Computed values

Within BEEF-vdW, Fe7Ni3 [C2/m] (under uniaxial strain of +1% in the [001] direction) is found to have a magnetic moment of 1.9 Bohr magnetons per atom. Experiment gives unstrained Fe0.7Ni0.3 (alloy) a saturation moment per atom of 2.272 μB (2 K, mean moment, mainly bcc with minor fcc before annealing).